Calculated properties

| compound | symmetry | case | method | shortest Ge-Ge distance (among the unstrained crystal's neighbours, at the highest stress) [Å] | longest Ge-Ge distance (among the unstrained crystal's neighbours, at the highest stress) [Å] |
|---|---|---|---|---|---|
| Ge | Fd-3m | under a constant hydrostatic pressure of 8 GPa, in shear on (111) along [11-2], other stresses relaxed, stress and strain counted from the hydrostatic state | DFT (r2SCAN) | 2.38 | 2.42 |